Task: estimate the LAK on r2SCAN geometries result for an O atom (bonded to 1 In and 2 Ga; 2.86 Å from the defect) at an O vacancy holding two H (charge +2; as one H on metal and a hydroxyl; the missing O was bonded to 1 In and 2 Ga; nearest metals Ga at 1.6 Å, Ga at 2.0 Å, In at 2.6 Å, Ga at 3.2 Å and Ga at 3.3 Å) in amorphous In-Ga-Zn-O (In:Ga:Zn = 1:4:1) (remark: such values missed their lab check; a learned potential made the glass).
Answer: ¹⁷O QCC (C_Q) 5.37 MHz

Task: estimate the PBE0-D3(BJ) result for the gas-phase reaction Ca(C5Me5)2 → Ca(C5Me5) + C5Me5.
Answer: shortest Ca-C distance to the leaving group in the reactant geometry 2.589 Å, d_max(Ca-C) to the leaving ligand in the reactant 2.592 Å, total Wiberg-Mayer bond order to the leaving ligand 0.34, Bader fragment charge of the leaving ligand before dissociation -0.73 e and D_e to unrelaxed fragments 368 kJ mol⁻¹